First-principles data

formula	symmetry	method	result	lab value
Cs4TeCl2	Cmmm	r2SCAN+rVV10	crystallographic density Dx 3.56 g/cm3; cohesive energy 2.90 eV/atom	-
VNiPt2	Pmmn	r2SCAN	crystallographic density Dx 15.50 g/cm3; cohesive energy 5.67 eV/atom; electronic density of states at the Fermi level N(EF) 0.627 per eV per atom	-
Bi3S4Br	C2/m	r2SCAN	crystallographic density Dx 5.00 g/cm3; decomposition energy ΔEd (compound minus competing phases) 51 meV atom⁻¹; cohesive energy 2.94 eV/atom	-
Ba2AuInO4 (barium gold indium oxide)	P4/mmm	r2SCAN	crystallographic density Dx 7.31 g/cm3; decomposition energy ΔEd (compound minus competing phases) -9 meV atom⁻¹; cohesive energy 4.74 eV/atom	-
SnGe6Si	I-42m	r2SCAN	crystallographic density Dx 5.09 g/cm3; decomposition energy ΔEd (compound minus competing phases) 28 meV atom⁻¹; cohesive energy 3.87 eV/atom	-
Pa3O8	P-62m	r2SCAN	crystallographic density Dx 7.87 g/cm3; cohesive energy 7.36 eV/atom; electronic density of states at the Fermi level N(EF) 0.517 per eV per atom	-
Ta2Ti2SrBa2KO12	P63/mmc	r2SCAN	crystallographic density Dx 6.61 g/cm3; decomposition energy ΔEd (compound minus competing phases) 22 meV atom⁻¹; cohesive energy 6.55 eV/atom	-
PbAs2Po4	C2/m	r2SCAN+rVV10	crystallographic density Dx 8.54 g/cm3; decomposition energy ΔEd (compound minus competing phases) 108 meV atom⁻¹; cohesive energy 2.71 eV/atom	-
Mn2Ga2S5	P-3m1	r2SCAN+rVV10	crystallographic density Dx 3.83 g/cm3; decomposition energy ΔEd (compound minus competing phases) 15 meV atom⁻¹; cohesive energy 4.10 eV/atom	density 3.73 g/cm³ (trigonal)
CaCu2	P63/mmc	r2SCAN	crystallographic density Dx 5.39 g/cm3; decomposition energy ΔEd (compound minus competing phases) 33 meV atom⁻¹; cohesive energy 3.37 eV/atom; electronic density of states at the Fermi level N(EF) 0.45 per eV per atom	-
Mo3Ni2TlCsO12	P213	r2SCAN+U	crystallographic density Dx 5.00 g/cm3	-
HoTa3O6 (holmium tantalum oxide)	P6322	r2SCAN	crystallographic density Dx 10.60 g/cm3; decomposition energy ΔEd (compound minus competing phases) 48 meV atom⁻¹	-
BiLaCa2Ge2O9	P21/c	r2SCAN	crystallographic density Dx 5.24 g/cm3; decomposition energy ΔEd (compound minus competing phases) 28 meV atom⁻¹; cohesive energy 5.42 eV/atom	-
Sc2Si2O7	P21/c	r2SCAN	crystallographic density Dx 3.42 g/cm3; decomposition energy ΔEd (compound minus competing phases) -27 meV atom⁻¹; cohesive energy 6.83 eV/atom	Sc2Si2O7 (thortveitite, C2/m): density 3.3 g/cm³
Zr2MoC3 (zirconium molybdenum carbide)	P-3m1	r2SCAN	crystallographic density Dx 7.24 g/cm3; cohesive energy 7.30 eV/atom; electronic density of states at the Fermi level N(EF) 0.242 per eV per atom	-
AgC2N3	P21/m	r2SCAN+rVV10	crystallographic density Dx 3.60 g/cm3; decomposition energy ΔEd (compound minus competing phases) 412 meV atom⁻¹; cohesive energy 5.11 eV/atom	-